Calculated properties

(100)-oriented intermetallic PdAl surface [P213], outer planes as cut: AlPd/AlPd/Pd/Al at depths of 0.0/1.0/2.4/2.5 Å / optB88-vdW//rev-vdW-DF2 (remark: not checked against measurements) / surface energy: 1.46 J/m²
atomic H adsorbed on Ir(111) precovered with 2.5 (EtCp) per nm², 1.61 nm² cell / rev-vdW-DF2 (remark: this method missed its lab check on clean surfaces; the clean surface's cell may differ in width) / change in adsorption energy from the clean surface (positive if weaker): 0.07 eV
rearranged, fluorinated (10-10) surface of wurtzite ZnO with fluorine on it, after exchange of 2.2 oxygen atoms per square nanometer for 2 F each, reaction O(surface) + F2(g) → 2 F(surface) + 1/2 O2(g), surface area of 1.34 nm² per cell / r²SCAN+rVV10 (remark: not checked against measurements; a rebuilt layer, which a real surface needn't reach) / mean reaction energy (from zero up to this coverage): -4.73 eV
a-SiCN:H with 39 at.% H (modeled as Si36N22C28H54), reaction Si-N + HBr → Si-Br + H-N of one molecule with one Si-N bond, single site chosen for a low-energy product: bond length 1.79 Å, Si under attack bound to 4 N, departing N bound to 3 Si with angles of 112° and 127° to that bond / transition-state theory on r²SCAN+rVV10 (remark: not checked against measurements; the glass is a bond-switching model; may be several orders of magnitude too high; no tunnelling or back reaction) / log10 of the rate constant in s⁻¹ (once the molecule is beside the bond, 25 °C): -54.6 / log10 of the rate per bond in s⁻¹ (in equilibrium with the gas at 1 bar, 25 °C): -55.4